Calculated properties

At the r2SCAN meta-GGA level, Y3ZrAg2 (#123) shows a bulk modulus K of 65 GPa.

At the r²SCAN+rVV10 level, ordered CaTe0.25Se0.75 (#13) shows an average Bader volume of Ca of 14.0 Å^3, an average Bader volume of Te of 45.5 Å^3 and an average Bader volume of Se of 38.9 Å^3.

According to r²SCAN+U, Co3(P2O7)2 (#2) has an antiferromagnetic-to-paramagnetic transition temperature of 53 K, a T_MFA of 105 K, a Weiss constant θ of -80 K, a total magnon bandwidth W_mag of 18 meV and a maximum spin-wave velocity of 1.4 km/s.

At the r2SCAN meta-GGA level, HfTiN (Pmn21) shows an elastic constant C11 of 425 GPa, an elastic constant C12 of 133 GPa, an elastic constant C13 of 78.6 GPa, an elastic constant C22 of 299 GPa, an elastic constant C23 of 191 GPa and an elastic constant C33 of 296 GPa.

According to r2SCAN meta-GGA, Zr3Ni2Zn3 (#189) has an average Bader volume of Zr of 14.7 Å^3, an average Bader volume of Ni of 17.1 Å^3 and an average Bader volume of Zn of 18.5 Å^3.

According to r2SCAN meta-GGA, Zr2MnGa (#123) has a Ga 4p orbital occupancy per atom of 2.3 and an EF-referenced center of mass of the occupied Ga 4p partial DOS of -2.63 eV.

At the r²SCAN+rVV10 level, SnSbAs2 (Cm) shows a ħω_p of 7.52 eV, a Fermi velocity vF (rms) of 12.2 ×10⁵ m/s, an interconnect figure of merit ρλ of 11.1 ×10⁻¹⁶ Ω m², a minimum plasma frequency of 2.78 eV, an ωp,max of 9.17 eV and a ρ × λ (best axis) of 7.51 ×10⁻¹⁶ Ω m².

At the r²SCAN+rVV10 level, Tl5Sr3Br12 (#189) shows an E_f of -1.54 eV/atom.

According to r²SCAN+rVV10 shifted to the HSE06 gap, C18H14FNO4 (#4) has a refractive index n at 22° from [100] (λ = 589 nm) of 1.64, a refractive index along the b axis at 589 nm of 1.81 and a refractive index at 28° from [001] at a wavelength of 589 nm of 1.90.

At the r2SCAN meta-GGA level, BaPd4Ga4 (#87) shows a ħω_p of 4.13 eV, a Fermi velocity vF (rms) of 6.56 ×10⁵ m/s, an interconnect figure of merit ρλ of 20.2 ×10⁻¹⁶ Ω m², a minimum plasma frequency of 4.02 eV, an ωp,max of 4.33 eV and a ρ × λ (best axis) of 18.2 ×10⁻¹⁶ Ω m².

According to r2SCAN meta-GGA, Y5Sc5Si6 (#38) has an Y 4d orbital occupancy per atom of 2.1, an EF-referenced center of mass of the occupied Y 4d partial DOS of -1.74 eV, a Sc 3d orbital occupancy per atom of 1.8, an EF-referenced center of mass of the occupied Sc 3d partial DOS of -1.68 eV, a Si 3p orbital occupancy per atom of 3.3 and an EF-referenced center of mass of the occupied Si 3p partial DOS of -2.21 eV.

At the r2SCAN meta-GGA level, TiFe4Ga3 (#47) shows a product of resistivity and electron mean free path along the least favourable axis of 19.2 ×10⁻¹⁶ Ω m² and a spin polarization of the current of 56 %.

According to r2SCAN meta-GGA, Zr3NiAl3Ge2 (P-62m) (remark: metallic, and in good metals electrons carry most of the heat) has a Pugh's ratio B/G of 1.89, a compressional wave velocity of 6.08 km/s, a S-wave velocity VS of 3.39 km/s, a vm of 3.77 km/s, a Debye temperature (ΘD) of 438 K and a lower limit of lattice thermal conductivity of 1.1 W/m·K.

At the r²SCAN+rVV10 level, BaAu2InSe4 (#23) shows an elastic constant C44 of 13.5 GPa, an elastic constant C55 of 14.9 GPa and an elastic constant C66 of 9.8 GPa.

According to r2SCAN meta-GGA, Rh3SnH (#221) has an average Bader volume of Rh of 15.1 Å^3, an average Bader volume of Sn of 14.5 Å^3 and an average Bader volume of H of 2.6 Å^3.

At the r2SCAN meta-GGA level, ScHf3S6 (#12) shows a ⟨q_Bader⟩(Sc) of 1.73 e, a ⟨q_Bader⟩(Hf) of 2.04 e and a ⟨q_Bader⟩(S) of -1.31 e.

According to r2SCAN meta-GGA, Sc3FeZn2 (#123) has an absorption cross section per unit volume of a small sphere in water from 400 to 700 nm of 17 μm²/μm³ and an absorption cross section per unit volume of a small sphere in water from 700 to 1350 nm of 9.7 μm²/μm³.

At the r²SCAN+U level, Cs3La3PuO8 (#166) shows a width of the fully spin-polarized energy window below the VBM of 1.14 eV and an energy of the other spin channel's band edge above the conduction band minimum of 0.45 eV.

According to r²SCAN+rVV10, SrLaTeSe (#160) has an average Bader volume of Sr of 19.8 Å^3, an average Bader volume of La of 24.5 Å^3, an average Bader volume of Te of 45.6 Å^3 and an average Bader volume of Se of 37.7 Å^3.

According to r²SCAN+U, CoMnRuO6 (P42nm) has a zz component of the Co electric-field-gradient tensor in its principal axis system of -1.72 ×10²¹ V/m², an electric field gradient asymmetry η at the cobalt nucleus of 0.46, an absolute value of the nuclear quadrupole coupling constant of cobalt of 17.5 MHz, a highest ν_NQR(Co) of 3.66 MHz, a zz component of the Mn electric-field-gradient tensor in its principal axis system of -3.65 ×10²¹ V/m² and an electric field gradient asymmetry η at the manganese nucleus of 0.69.

At the HSE06 hybrid DFT level, Rb5ThO5 (C2/m) shows a magnitude of the largest O magnetic moment within atomic spheres of 0.39 μB.

According to r2SCAN meta-GGA, Ca3Sc2TaN6 (C2/m) has an E_f of -1.55 eV/atom.

At the r²SCAN+rVV10 level, C2H10K4N2OPbSe4 (P-1) shows an electron effective mass at 6° from the normal to the ac plane of 1.1 m₀, an electron effective mass at 5° from [10−1] of 1.9 m₀ and a conduction-band effective mass 27° off the bc-plane normal of 3.5 m₀.

At the r2SCAN meta-GGA level, Sc6TaO12 (#148) shows an inverse volume compressibility of 158 GPa.

According to r²SCAN+rVV10 shifted to the HSE06 gap, C18H18O2S2 (#14) has a RI at 589 nm (along a) of 1.83, a refractive index along the b axis at 589 nm of 1.83 and a RI (λ = 589 nm, ⊥ ab plane) of 1.95.

According to r2SCAN meta-GGA, hexagonal perovskite Ba5Nb4O15 has an elastic constant C11 of 238 GPa, an elastic constant C12 of 80.2 GPa, an elastic constant C13 of 70.5 GPa, an elastic constant C33 of 190 GPa, an elastic constant C44 of 51.9 GPa and an elastic constant C14 of 17.2 GPa.

According to r²SCAN shifted to the HSE06 gap, Ag6OF4 (#9) has a refractive index in the long-wavelength limit of 2.48, an optical dielectric constant of 6.13, a n at 589 nm of 2.76, a static electronic birefringence of 0.333, a birefringence value (Δn) at λ = 589 nm of 0.506 and a direct absorption onset at α = 1 μm⁻¹ of 1.27 eV.

According to r2SCAN meta-GGA, RaY2PdO5 (#127) has an average Bader volume of Ra of 24.4 Å^3, an average Bader volume of Y of 12.1 Å^3, an average Bader volume of Pd of 15.9 Å^3 and an average Bader volume of O of 12.6 Å^3.

According to r2SCAN meta-GGA, Sr2LaTaO6 (C2/m) has a ⟨q_Bader⟩(Sr) of 1.62 e, a ⟨q_Bader⟩(La) of 2.10 e, a ⟨q_Bader⟩(Ta) of 3.01 e and a ⟨q_Bader⟩(O) of -1.39 e.

According to r²SCAN+rVV10, NaBaLaBr6 (#163) has an average Bader volume of Na of 9.4 Å^3, an average Bader volume of Ba of 29.0 Å^3, an average Bader volume of La of 21.7 Å^3 and an average Bader volume of Br of 44.5 Å^3.

According to r2SCAN meta-GGA, strontium zinc oxysulfide (SrZnOS) (#62) has a zz component of the S electric-field-gradient tensor in its principal axis system of -5.29 ×10²¹ V/m², an electric field gradient asymmetry η at the sulfur nucleus of 1, an absolute value of the nuclear quadrupole coupling constant of sulfur of 8.88 MHz and a highest ν_NQR(S) of 5.13 MHz.

According to r2SCAN meta-GGA, VFe3Ga (#63) has an elastic constant C11 of 284 GPa, an elastic constant C12 of 111 GPa, an elastic constant C13 of 49.6 GPa, an elastic constant C22 of 203 GPa, an elastic constant C23 of 126 GPa and an elastic constant C33 of 270 GPa.